DFT results

We ran r2SCAN meta-GGA on orthorhombic TlSn2Se2Cl (Pmn2_1) and found that its electron DOS mass is 0.46 m_0, its lightest principal electron mass is 0.15 m_0, its m*_e along the heaviest axis is 1.60 m_0, its energy separation to the next conduction band at the CBM is 0.31 eV, its hole DOS mass is 0.78 m_0 and its lowest hole effective mass in any crystal direction is 0.14 m_0. We ran r2SCAN+rVV10 on rhombohedral InGeTe3 (R-3) and found that its electron DOS mass is 0.25 m_0, its lightest principal electron mass is 0.18 m_0, its m*_e along the heaviest axis is 0.31 m_0, its energy separation to the next conduction band at the CBM is 0.46 eV, its hole DOS mass is 2.82 m_0 and its lowest hole effective mass in any crystal direction is 0.41 m_0. We ran r2SCAN meta-GGA on trigonal MgMn2Bi2 (P-3m1) and found that its electron DOS mass is 1.37 m_0, its lightest principal electron mass is 0.34 m_0, its m*_e along the heaviest axis is 0.47 m_0, its energy separation to the next conduction band at the CBM is 0.70 eV, its hole DOS mass is 0.88 m_0 and its lowest hole effective mass in any crystal direction is 0.36 m_0. We ran r2SCAN+D4 on tetragonal LuHS (P4/nmm) and found that its electron DOS mass is 0.40 m_0, its closest approach in energy of the next band to the lowest conduction band in the vicinity of the CBM is 2.56 eV, its lightest principal electron mass is 0.28 m_0, its m*_e along the heaviest axis is 0.86 m_0, its energy separation to the next conduction band at the CBM is 2.76 eV and its hole DOS mass is 1.48 m_0. We ran r2SCAN+rVV10 on monoclinic Zn2P2S6 (C2/m) and found that its electron DOS mass is 0.375 m_0, its lightest principal electron mass is 0.259 m_0, its m*_e along the heaviest axis is 0.855 m_0, its minimum direct CB1–CB2 splitting near the CBM is 1.26 eV, its hole DOS mass is 1.679 m_0 and its lowest hole effective mass in any crystal direction is 0.52 m_0. When CdCl2-type MnCl2 is calculated with r2SCAN+rVV10, the electron DOS mass is 10.30 m_0, the lightest principal electron mass is 4.72 m_0, the m*_e along the heaviest axis is 10.65 m_0, the energy separation to the next conduction band at the CBM is 0.02 eV, the hole DOS mass is 8.98 m_0 and the lowest hole effective mass in any crystal direction is 2.46 m_0. We ran r2SCAN+rVV10 on GaGeS (R-3m) and found that its electron DOS mass is 0.16 m_0, its lightest principal electron mass is 0.17 m_0, its m*_e along the heaviest axis is 0.18 m_0, its energy separation to the next conduction band at the CBM is 1.06 eV, its hole DOS mass is 1.61 m_0 and its lowest hole effective mass in any crystal direction is 0.26 m_0. We ran r2SCAN meta-GGA on orthorhombic LiCuHfSe2S (Cmcm) and found that its electron DOS mass is 0.71 m_0, its lightest principal electron mass is 0.21 m_0, its m*_e along the heaviest axis is 1.82 m_0, its energy separation to the next conduction band at the CBM is 0.23 eV, its hole DOS mass is 1.29 m_0 and its lowest hole effective mass in any crystal direction is 0.23 m_0. When Sr3HgTa2O9 (P-3m1) is calculated with r2SCAN meta-GGA, the electron DOS mass is 0.69 m_0, the lightest principal electron mass is 0.54 m_0, the m*_e along the heaviest axis is 0.83 m_0, the energy separation to the next conduction band at the CBM is 0.76 eV, the hole DOS mass is 6.19 m_0 and the lowest hole effective mass in any crystal direction is 0.95 m_0. We ran r2SCAN+rVV10 on tetragonal CsCdIBr2 (P4/mmm) and found that its electron DOS mass is 0.17 m_0, its lightest principal electron mass is 0.14 m_0, its m*_e along the heaviest axis is 0.19 m_0, its energy separation to the next conduction band at the CBM is 4.28 eV, its hole DOS mass is 1.86 m_0 and its lowest hole effective mass in any crystal direction is 0.68 m_0. We ran r2SCAN meta-GGA on B2 TlCl and found that its electron DOS mass is 0.551 m_0, its lightest principal electron mass is 0.26 m_0, its m*_e along the heaviest axis is 0.26 m_0, its energy separation to the next conduction band at the CBM is 4.52 eV, its hole DOS mass is 1.035 m_0 and its lowest hole effective mass in any crystal direction is 0.502 m_0. Experimentally, TlCl (Pm-3m) has an electron mass of 0.56 m_e (polaron mass, cyclotron resonance) and a hole mass of 0.58 m_e (CsCl structure, along parallel, polaron mass, X point). We ran r2SCAN meta-GGA on monoclinic Sr2HfSnO6 (P2_1/c) and found that its electron DOS mass is 0.42 m_0, its lightest principal electron mass is 0.34 m_0, its m*_e along the heaviest axis is 0.51 m_0, its energy separation to the next conduction band at the CBM is 1.45 eV, its hole DOS mass is 6.00 m_0 and its lowest hole effective mass in any crystal direction is 2.54 m_0. We ran r2SCAN meta-GGA on monoclinic RbTlBi2S4 (P2/m) and found that its electron DOS mass is 0.26 m_0, its lightest principal electron mass is 0.19 m_0, its m*_e along the heaviest axis is 0.55 m_0, its energy separation to the next conduction band at the CBM is 0.61 eV, its hole DOS mass is 0.34 m_0 and its lowest hole effective mass in any crystal direction is 0.33 m_0. When tetragonal Na2MnSbCl (P4/nmm) is calculated with r2SCAN+rVV10, the electron DOS mass is 4.82 m_0, the lightest principal electron mass is 1.73 m_0, the energy separation to the next conduction band at the CBM is 0.00 eV, the hole DOS mass is 3.26 m_0, the lowest hole effective mass in any crystal direction is 0.32 m_0 and the energy separation between the highest and second-highest valence bands at the VBM k-point is 0.00 eV. When monoclinic NbTe4I (C2/c) is calculated with r2SCAN+D4, the electron DOS mass is 2.29 m_0, the closest approach in energy of the next band to the lowest conduction band in the vicinity of the CBM is 0.57 eV, the lightest principal electron mass is 0.36 m_0, the m*_e along the heaviest axis is 2.26 m_0, the energy separation to the next conduction band at the CBM is 1.19 eV and the hole DOS mass is 1.12 m_0. When orthorhombic CrSeBr (Pmmn) is calculated with r2SCAN meta-GGA, the electron DOS mass is 2.01 m_0, the lightest principal electron mass is 0.24 m_0, the m*_e along the heaviest axis is 12.4 m_0, the energy separation to the next conduction band at the CBM is 0.22 eV, the hole DOS mass is 0.69 m_0 and the lowest hole effective mass in any crystal direction is 0.08 m_0. We ran r2SCAN+rVV10 on AsTeCl (C2/m) and found that its electron DOS mass is 0.47 m_0, its lightest principal electron mass is 0.21 m_0, its m*_e along the heaviest axis is 0.54 m_0, its energy separation to the next conduction band at the CBM is 1.51 eV, its hole DOS mass is 1.09 m_0 and its lowest hole effective mass in any crystal direction is 0.23 m_0. We ran r2SCAN meta-GGA on orthorhombic Rb2ZrO3 (Cmcm) and found that its electron DOS mass is 0.47 m_0, its lightest principal electron mass is 0.47 m_0, its m*_e along the heaviest axis is 0.49 m_0, its energy separation to the next conduction band at the CBM is 1.07 eV, its hole DOS mass is 3.64 m_0 and its lowest hole effective mass in any crystal direction is 1.22 m_0. When alpha-MnTe is calculated with r2SCAN+rVV10, the electron DOS mass is 3.64 m_0, the lightest principal electron mass is 0.59 m_0, the m*_e along the heaviest axis is 2.64 m_0, the energy separation to the next conduction band at the CBM is 1.13 eV, the hole DOS mass is 0.63 m_0 and the lowest hole effective mass in any crystal direction is 0.21 m_0. In the lab, it shows a hole mass of 0.35 m_e (hexagonal, single crystal, 2.5e+17 carriers per cm³, 100 K, p-type, from thermopower and resistivity). We ran r2SCAN meta-GGA on orthorhombic NaSr2SbO (Pmma) and found that its electron DOS mass is 0.39 m_0, its lightest principal electron mass is 0.22 m_0, its m*_e along the heaviest axis is 1.13 m_0, its energy separation to the next conduction band at the CBM is 0.45 eV, its hole DOS mass is 1.38 m_0 and its lowest hole effective mass in any crystal direction is 0.23 m_0. We ran r2SCAN+rVV10 on monoclinic Ag2GaSe2I (Cc) and found that its electron DOS mass is 0.14 m_0, its lightest principal electron mass is 0.12 m_0, its m*_e along the heaviest axis is 0.17 m_0, its energy separation to the next conduction band at the CBM is 1.20 eV, its hole DOS mass is 0.94 m_0 and its lowest hole effective mass in any crystal direction is 0.30 m_0. We ran r2SCAN+rVV10 on trigonal Sr2MgH6 (P-3m1) and found that its electron DOS mass is 1.48 m_0, its lightest principal electron mass is 0.39 m_0, its m*_e along the heaviest axis is 0.54 m_0, its energy separation to the next conduction band at the CBM is 1.20 eV, its hole DOS mass is 2.09 m_0 and its lowest hole effective mass in any crystal direction is 0.32 m_0. We ran r2SCAN+rVV10 on orthorhombic SiSe2 (Ibam) and found that its electron DOS mass is 0.75 m_0, its lightest principal electron mass is 0.50 m_0, its m*_e along the heaviest axis is 1.52 m_0, its energy separation to the next conduction band at the CBM is 1.59 eV, its hole DOS mass is 2.41 m_0 and its lowest hole effective mass in any crystal direction is 1.15 m_0. We ran r2SCAN meta-GGA on rock-salt MnO (Fm-3m) and found that its electron DOS mass is 0.33 m_0, its lightest principal electron mass is 0.33 m_0, its m*_e along the heaviest axis is 0.33 m_0, its energy separation to the next conduction band at the CBM is 1.75 eV, its hole DOS mass is 3.07 m_0 and its lowest hole effective mass in any crystal direction is 1.43 m_0. When tetragonal CrSI (P4_2/mmc) is calculated with r2SCAN+rVV10, the electron DOS mass is 0.49 m_0, the lightest principal electron mass is 0.11 m_0, the m*_e along the heaviest axis is 2.00 m_0, the energy separation to the next conduction band at the CBM is 0.26 eV, the hole DOS mass is 1.45 m_0 and the lowest hole effective mass in any crystal direction is 0.48 m_0. We ran r2SCAN meta-GGA on tetragonal AgCu2NbSe4 (P-42m) and found that its electron DOS mass is 1.176 m_0, its lightest principal electron mass is 1.032 m_0, its m*_e along the heaviest axis is 1.655 m_0, its energy separation to the next conduction band at the CBM is 0.74 eV, its hole DOS mass is 1.51 m_0 and its lowest hole effective mass in any crystal direction is 0.549 m_0. When LiSbS2 (P41212) is calculated with r2SCAN+rVV10, the electron DOS mass is 0.92 m_0, the lightest principal electron mass is 0.26 m_0, the m*_e along the heaviest axis is 2.29 m_0, the energy separation to the next conduction band at the CBM is 0.00 eV, the hole DOS mass is 0.52 m_0 and the lowest hole effective mass in any crystal direction is 0.12 m_0. When trigonal Li2BiSeBr3 (P3m1) is calculated with r2SCAN+D4, the electron DOS mass is 0.66 m_0, the closest approach in energy of the next band to the lowest conduction band in the vicinity of the CBM is 1.19 eV, the lightest principal electron mass is 0.26 m_0, the m*_e along the heaviest axis is 14.06 m_0, the energy separation to the next conduction band at the CBM is 1.28 eV and the hole DOS mass is 6.53 m_0. We ran r2SCAN meta-GGA on cubic MgMn3S4 (Pm-3m) and found that its electron DOS mass is 3.08 m_0, its lightest principal electron mass is 1.68 m_0, its m*_e along the heaviest axis is 1.68 m_0, its energy separation to the next conduction band at the CBM is 0.00 eV, its hole DOS mass is 1.17 m_0 and its lowest hole effective mass in any crystal direction is 0.55 m_0. When trigonal Sn2Te3I4 (P-3m1) is calculated with r2SCAN meta-GGA, the electron DOS mass is 0.38 m_0, the lightest principal electron mass is 0.22 m_0, the m*_e along the heaviest axis is 3.99 m_0, the energy separation to the next conduction band at the CBM is 0.52 eV, the hole DOS mass is 5.70 m_0 and the lowest hole effective mass in any crystal direction is 1.22 m_0. When rhombohedral LiTlO (R-3m) is calculated with r2SCAN meta-GGA, the electron DOS mass is 1.11 m_0, the lightest principal electron mass is 0.32 m_0, the m*_e along the heaviest axis is 0.60 m_0, the energy separation to the next conduction band at the CBM is 0.79 eV, the hole DOS mass is 7.31 m_0 and the lowest hole effective mass in any crystal direction is 0.81 m_0. When tetragonal In4SnTeI4 (I4) is calculated with r2SCAN+rVV10, the electron DOS mass is 0.93 m_0, the lightest principal electron mass is 0.29 m_0, the m*_e along the heaviest axis is 0.64 m_0, the energy separation to the next conduction band at the CBM is 0.35 eV, the hole DOS mass is 0.75 m_0 and the lowest hole effective mass in any crystal direction is 0.28 m_0.